With r²SCAN, we obtain for Co solute at the Σ9 (221)[11̄0] STGB in fcc Ir (replacing Ir, 4.51 solute atoms per nm²) a nearest-neighbor Co-Ir distance (shortest) of 2.61 Å, a shortest cobalt-cobalt distance of 2.72 Å, a net Bader charge of the Co solute atom of 0.60 e, a change in grain boundary normal expansion with respect to the clean boundary of -0.06 Å and a μ(Co solute) of 2.05 Bohr magnetons.